W3SnSe3Te5 (space group Pm) / PBE+D3(BJ) / calculated band gap E_g 0.00 eV